{"compound": "Si(110) with adsorbed H covering the rest of the surface", "system": "band of the symmetric Ge-H stretch of GeH3 bonded to Si (one mode per cell) at the reacting site after the step GeH4(g) → GeH3* + H* (at two bonded surface atoms (bare Si and bare Si)), computational cell 1.3 nm² in area", "method": "PBEsol", "remark": "not checked against measurements; the product may have lower forms; rough, from few k-points", "infrared intensity (per cell, summed over both in-plane directions) [km/mol]": 1.6}
{"compound": "α-cristobalite SiO2(101) surface with 4.9 single silanol groups per nm²", "system": "band of the O-H stretch of weakly hydrogen-bonded OH bonded to Si (2 modes per cell) at the reacting site before the step O-H* + HfCp(NMe2)3 → O-Hf(C5H5)(NMe2)2* + HNMe2, computational cell 1.6 nm² in area", "method": "rev-vdW-DF2", "remark": "not checked against measurements", "infrared intensity (per cell, field normal to the surface) [km/mol]": 33}
{"compound": "NH2/NH-terminated β-Si3N4(0001) (6.0 NH2 nm⁻², 6.0 NH nm⁻²)", "system": "band of the symmetric N-H stretch of NH2 bonded to Si (one mode per cell) at the reacting site before the step N-HfCl3* + NH3 → N-HfCl2(NH2)* + HCl (earlier: HfCl4 binds at N-H and loses Cl as HCl), computational cell 1.5 nm² in area", "method": "rev-vdW-DF2", "remark": "not checked against measurements", "infrared intensity (per cell, field normal to the surface) [km/mol]": 2.4}
{"compound": "hydroxylated monoclinic HfO2(-111), with 2.3 terminal OH and 2.3 bridging OH per nm²", "system": "band of the Hf-O stretch of O bonded to two Hf (mixed with the skeletal bend at Hf bonded to two Cl and two O; one mode per cell) at the reacting site after the step O-H* + O-HfCl3* → (O)2HfCl2* + HCl (earlier: HfCl4 binds at O-H and loses Cl as HCl), 1.3 nm² cell", "method": "r²SCAN+rVV10", "remark": "not checked against measurements; the product may have lower forms; less sure, as it couples to atoms that were held", "infrared intensity (per cell, field normal to the surface) [km/mol]": 21}
{"compound": "hydroxylated α-Al2O3(0001) (15.3 bridging OH/nm²)", "system": "band of the bend of OH bonded to two Al and Hf (the lower in wavenumber of 2 such; 2 modes per cell) at the reacting site after the step O-H* + HfCl4 → O-HfCl3* + HCl, computational cell 1.4 nm² in area", "method": "PBEsol", "remark": "not checked against measurements; the product may have lower forms; rough, from few k-points", "infrared intensity (per cell, summed over both in-plane directions) [km/mol]": 750}